With ωB97M-V//r2SCAN+rVV10, we obtain for dimethylbis(methylcyclopentadienyl)hafnium adsorbed on a full inhibitor layer of acetic acid (bound by AcOH + OH* → C2H3O2* + H2O; 3.4 per nm²) on amorphous SiO2 with 4.1 OH/nm² (slab cell with a surface area of 1.45 nm²) (remark: not checked against measurements; one patch of a glass that a learned potential made; the slab has a lower form) a non-dissociative adsorption energy (negative if bound) of -0.98 eV.
With rev-vdW-DF2//r2SCAN+rVV10, we obtain for (ethylcyclopentadienyl)(pyrrolyl)ruthenium adsorbed on amorphous Si3N4 with 4.3 NH2 and 4.3 NH per 100 Å² of surface (slab cell with a surface area of 1.16 nm²) (remark: not checked against measurements; one patch of a glass that a learned potential made; the slab has a lower form) a non-dissociative adsorption energy (negative if bound) of -0.86 eV.
With r2SCAN+rVV10, we obtain for (cyclopentadienyl)tris(dimethylamido)hafnium adsorbed on a full inhibitor layer of HCOOH (bound by HCOOH → CHO2* + ½ H2; 7.4 per nm²) on clean W(110) surface (slab cell with a surface area of 1.48 nm²) (remark: not checked against measurements) a non-dissociative adsorption energy (negative if bound) of -0.93 eV.
Calculations on Mo(CO)6 adsorbed on a full inhibitor layer of 1,3-dimethylimidazol-2-ylidene (bound by IMe → C5H7N2* + ½ H2; 2.6 per nm²) on bare Mo(110) (1.54 nm² cell) with optB88-vdW//r2SCAN+rVV10 (remark: not checked against measurements; the adsorbed precursor has a lower state, perhaps behind a barrier) yield a non-dissociative adsorption energy (negative if bound) of -0.68 eV.
Calculations on (2,4-dimethylpentadienyl)(ethylcyclopentadienyl)ruthenium adsorbed on a full inhibitor layer of pyridine (bound by pyridine → pyridine*; 2.5 per nm²) on clean Ru(0001) surface (slab cell with a surface area of 1.57 nm²) with r2SCAN+rVV10 (remark: not checked against measurements) yield a non-dissociative adsorption energy (negative if bound) of -0.88 eV.
Calculations on tetrakis(ethylmethylamido)hafnium adsorbed on a full inhibitor layer of acetylacetone (enol) (bound by Hacac + OH* → C5H7O2* + H2O; 3.3 per nm²) on amorphous HfO2 with 6.7 OH/nm² (slab cell with a surface area of 1.19 nm²) with optB88-vdW//r2SCAN+rVV10 (remark: not checked against measurements; crowded by its periodic images; one patch of a glass that a learned potential made) yield a non-dissociative adsorption energy (negative if bound) of -1.08 eV.
Calculations on tricarbonyl(1,3-cyclohexadiene)ruthenium adsorbed on bare TiN(100) slab (slab cell with a surface area of 1.16 nm²) with r2SCAN+rVV10 (remark: not checked against measurements) yield a non-dissociative adsorption energy (negative if bound) of -1.61 eV.